DFT results

Calculations on ScTc₂ in Fd3̄m (spin-orbit: if heavy) with r2SCAN yield a r2SCAN logarithmically averaged phonon energy ħω_log, with the spin-orbit coupling correction if any of 14.1 meV, a λL (clean limit) of 51 nm, a ξ_clean (r²SCAN, incl. spin-orbit coupling correction, if any) of 20 nm, a r2SCAN pairing gap variation over the Fermi surface, with spin-orbit correction if any of 49 % and a r2SCAN λ⟨ω²⟩ with spin-orbit correction where applied of 340 meV².